Calculated properties

Crystal; System; Method; Remark; Core-level Ru 3d5/2 binding-energy shift (relative to the substrate's own line) [eV]
pristine RuAl (110) facet; "surface Ru atom (bonded to 6 Al and 4 Ru, and to O of the adsorbate; level with the adsorbate-free surface's top heavy atom; one of 2 alike) beside adsorbed atomic O, coverage 1.00 per nm²"; RPBE ΔSCF on r2SCAN+rVV10 geometries; its lab check passed, but had no case like this; 0.34